[r2SCAN+U] CuIrTeO6 [No. 15]: Cu 3d contribution to N(EF) in states per eV per Cu atom = 0.11, Ir 5d contribution to N(EF) in states per eV per Ir atom = 1.44, Te 5s contribution to N(EF) in states per eV per Te atom = 0.016, Te 5p contribution to N(EF) in states per eV per Te atom = 0.028, O 2p contribution to N(EF) in states per eV per O atom = 0.17
[DFT-r2SCAN] Ca2PdF6 [No. 136]: B/G = 3.52, longitudinal speed of sound = 5.37 km/s, transverse sound velocity = 2.44 km/s, Debye velocity = 2.75 km/s, θD = 330 K, κph,min = 0.93 W/m-K
[r2SCAN+rVV10] NbS4I [No. 15]: average Bader charge of Nb = 1.79 e, average Bader charge of S = -0.41 e, average Bader charge of I = -0.14 e
[r2SCAN+rVV10] CuP4Se3Cl [No. 14]: occupied Cl 3p band centre relative to the VBM = -2.94 eV
[DFT-r2SCAN] WMoRh6 [P-6m2]: 11 component of the elastic stiffness tensor in Voigt notation = 503 GPa, 12 component of the elastic stiffness tensor in Voigt notation = 190 GPa, 13 component of the elastic stiffness tensor in Voigt notation = 202 GPa, 33 component of the elastic stiffness tensor in Voigt notation = 553 GPa, 44 component of the elastic stiffness tensor in Voigt notation = 127 GPa
[DFT-r2SCAN] Ba2AlTe3O12 [No. 166]: Ba 5d contribution to N(EF) in states per eV per Ba atom = 0.015, Al 3p contribution to N(EF) in states per eV per Al atom = 0.018, Te 5s contribution to N(EF) in states per eV per Te atom = 0.24, Te 5p contribution to N(EF) in states per eV per Te atom = 0.013, O 2p contribution to N(EF) in states per eV per O atom = 0.093
[r2SCAN+U] CuCo2(PO4)2 [P-1]: electron effective mass for density of states calculations = 12 m0, NC (300 K) = 9.8e+20 per cm³, ΔE to next CB (same spin) = 2.00 eV, effective mass (holes) = 3.4 m0, hole DOS mass mdh = 4.0 m0, effective density of states for holes at T = 300 K = 2e+20 per cm³
[DFT-r2SCAN] Y6GeSe3S2 [No. 12]: bandwidth of hyperbolic dispersion = 0.00 eV, ⟨ε2^inter⟩ (800–2500 nm) = 10
[DFT-r2SCAN] FeCo4 [No. 139]: ε′(633 nm) = -0.86, ε2 at 633 nm = 13
[DFT-r2SCAN] NaBaP3O9 [No. 19]: dE_g/dP = 104 meV/GPa, calculated ∂Eg/∂(ln V) = -3.97 eV, calculated logarithmic volume derivative of the minimum direct bandgap = -4.09 eV, bulk modulus B = 38.1 GPa
[r2SCAN+rVV10] Sn3Bi [No. 123]: N(EF) with SOC = 0.63 per eV per atom
[DFT-r2SCAN] Fe3SnGe [R-3m]: ε′(633 nm) = -3.6, ε2 at 633 nm = 21